{"compound": "GaAl3Ge4As4O24", "space_group": "Cmm2", "method": "r2SCAN+rVV10", "K_0 [GPa]": 251}
{"compound": "Ni2PtGa3", "space_group": "P-3m1", "system": "spin polarisation off", "method": "r2SCAN", "cell volume per atom [Å³/atom]": 13.0}
{"compound": "KSb4I12Br7Cl24", "space_group": "P1", "method": "HSE06", "calculated band gap E_g [eV]": 1.28}
{"compound": "K2ZnZrS4", "space_group": "Cm", "system": "elements: metals", "method": "r2SCAN", "minimum swap energy ΔE_swap over pairs of unlike atoms [eV]": 1.75}